Computed values

formula, system, theory, remark, result
reaction Ru(CH2CHCHCH2)(PhEt)* → Ru(CH2CHCHCH)(PhEt)* + H* on Ru(0001) precovered with 3.8 NH per nm², "1.59 nm² cell, PhEt: ethylbenzene", harmonic transition-state theory on r2SCAN+rVV10//rev-vdW-DF2, "the same calculation in rev-vdW-DF2 missed its lab check on clean surfaces' barriers; a bond is so stretched that an adsorbate may be little more than its pieces; may be too fast, as any rise to the separated fragments isn't counted", lg(k_fwd/s⁻¹) at 200 °C 7.5; lg(k_fwd/s⁻¹) at 300 °C 8.3; lg(k_fwd/s⁻¹) at 400 °C 9.0
surface reaction CCH₂CHCCCHCHC_ads → CCH₂CHCC_ads + CHCHC_ads over Ir(100), -, harmonic transition-state theory on r2SCAN+rVV10//rev-vdW-DF2, the same calculation in rev-vdW-DF2 missed its lab check on barriers, "lg(k_fwd/s⁻¹) at 200 °C -5.9; lg(k_fwd/s⁻¹) at 300 °C -2.5; lg(k_fwd/s⁻¹) at 400 °C -0.1; log10(k_rev/s⁻¹) at 300 °C, per site at unit coverages -0.5"
Pt(111): cyclo[CCHCHCHCHCH]* → cyclo[CCCHCHCHCH]* + H*, -, harmonic transition-state theory on optB88-vdW//rev-vdW-DF2, the same calculation in rev-vdW-DF2 missed its lab check on barriers, "lg(k_fwd/s⁻¹) at 200 °C 7.9; lg(k_fwd/s⁻¹) at 300 °C 9.2; lg(k_fwd/s⁻¹) at 400 °C 10.0; log10(k_rev/s⁻¹) at 300 °C, per site at unit coverages 6.0"
the reaction NO* → N* + O* on Al/Cu-terminated η2-CuAl(001) (axes b < c < a), -, harmonic transition-state theory on RPBE//rev-vdW-DF2, -, "lg(k_fwd/s⁻¹) at 200 °C 11.1; lg(k_fwd/s⁻¹) at 300 °C 11.5; lg(k_fwd/s⁻¹) at 400 °C 11.7; log10(k_rev/s⁻¹) at 300 °C, per site at unit coverages -10.3"
reaction Al(CH₃)F₂* → AlF₂* + CH₃* on Al-terminated D0₂₃-ZrAl₃(110), -, harmonic transition-state theory on RPBE//rev-vdW-DF2, -, "lg(k_fwd/s⁻¹) at 200 °C 8.3; lg(k_fwd/s⁻¹) at 300 °C 9.1; lg(k_fwd/s⁻¹) at 400 °C 9.7; log10(k_rev/s⁻¹) at 300 °C, per site at unit coverages 11.6; log10 of the reactive sticking probability at 300 °C 0.0"
the reaction CH3C* → CH3* + C* on Al/Ru-terminated RuAl(110), -, harmonic transition-state theory on r2SCAN+rVV10//rev-vdW-DF2, the same calculation in rev-vdW-DF2 missed its lab check on barriers; the slab's lower magnetic state isn't used, "lg(k_fwd/s⁻¹) at 200 °C -5.2; lg(k_fwd/s⁻¹) at 300 °C -2.0; lg(k_fwd/s⁻¹) at 400 °C 0.2; log10(k_rev/s⁻¹) at 300 °C, per site at unit coverages 1.5"
reaction Hf(cyclo[C(CH2)CHCHCHCH])(CH3O)(MeCp)(CH3)* → Hf(CH3O)(MeCp)(CH3)* + cyclo[C(CH2)CHCHCHCH]* on Hf/N-terminated HfN(100), -, harmonic transition-state theory on RPBE//rev-vdW-DF2, "an adsorbate's ring lies on the surface, and has nearly left its metal; the saddle has no imaginary mode on a rigid slab", lg(k_fwd/s⁻¹) at 200 °C 11.0; lg(k_fwd/s⁻¹) at 300 °C 11.4; lg(k_fwd/s⁻¹) at 400 °C 11.7
reaction Rh(CH3C(O)CHC(CH2)O)(acac)2* → Rh(acac)2* + CH3C(O)CHC(CH2)O* on Rh(111) precovered with 23.5 B per nm², "1.57 nm² cell, acac: acetylacetonate", harmonic transition-state theory on r2SCAN+rVV10//rev-vdW-DF2, the same calculation in rev-vdW-DF2 missed its lab check on clean surfaces' barriers; the surface itself rearranges; the layer rearranges into a lower form than its reference; the layer has a lower arrangement that the search missed; the energy of spin polarization is rev-vdW-DF2's; counts from the reactant's rearranged layer; the search may have missed a lower arrangement of the layer; the slab's lower magnetic state isn't used, lg(k_fwd/s⁻¹) at 200 °C 8.2; lg(k_fwd/s⁻¹) at 300 °C 9.2; lg(k_fwd/s⁻¹) at 400 °C 9.9
the reaction SiH2I2* → SiH2I* + I* on Si-terminated Mo3Si(110) precovered with 5.9 I per nm², 1.35 nm² cell, harmonic transition-state theory on optB88-vdW//rev-vdW-DF2, "the same calculation in rev-vdW-DF2 missed its lab check on clean surfaces' barriers; only an estimate, as no saddle converged", "lg(k_fwd/s⁻¹) at 200 °C -6.7; lg(k_fwd/s⁻¹) at 300 °C -3.4; lg(k_fwd/s⁻¹) at 400 °C -1.1; log10(k_rev/s⁻¹) at 300 °C, per site at unit coverages 9.7"
SiHF₂* dissociation to SiHF* + F* on the Ti₅Si₃(0001) surface exposing both Si and Ti, -, harmonic transition-state theory on optB88-vdW//rev-vdW-DF2, "the same calculation in rev-vdW-DF2 missed its lab check on barriers; the program warned about an electronic state; the barrier may be too low, as DFT didn't follow the whole path", "lg(k_fwd/s⁻¹) at 200 °C 8.6; lg(k_fwd/s⁻¹) at 300 °C 9.4; lg(k_fwd/s⁻¹) at 400 °C 9.9; log10(k_rev/s⁻¹) at 300 °C, per site at unit coverages 2.3"
reaction Cu(hfac)(cod)* → Cu(cyclo[CH2CH2CHCHCH2CHCHCH])(hfac)* + H* on Al-terminated θ-CuAl2(001) precovered with 21.9 Cu per nm², "1.83 nm² cell, cod: 1,5-cyclooctadiene, hfac: hexafluoroacetylacetonate", harmonic transition-state theory on RPBE//rev-vdW-DF2, "the surface itself rearranges; the layer rearranges into a lower form than its reference; an adsorbed state may be short-lived; it may split as it lands; the barrier may be far too high, as the path may not begin at the reactant's lowest pose; counts from the reactant's rearranged layer; the top may be too high, as its layer is in a higher form than the reactant's; the layer is metastable; may be too fast, as any rise to the separated fragments isn't counted; the reactant is unbound in this method, so this means little", lg(k_fwd/s⁻¹) at 200 °C 3.7; lg(k_fwd/s⁻¹) at 300 °C 5.2; lg(k_fwd/s⁻¹) at 400 °C 6.3
SiI₃N(CH₃)₂_ads → SiI₂N(CH₃)₂_ads + I_ads on silicon-terminated Mo₅Si₃(110), -, harmonic transition-state theory on rev-vdW-DF2, this method missed its lab check on barriers; no saddle was found on the path, "lg(k_fwd/s⁻¹) at 200 °C 12.9; lg(k_fwd/s⁻¹) at 300 °C 13.1; lg(k_fwd/s⁻¹) at 400 °C 13.1; log10(k_rev/s⁻¹) at 300 °C, per site at unit coverages -2.4; log10 of the reactive sticking probability at 300 °C 0.0"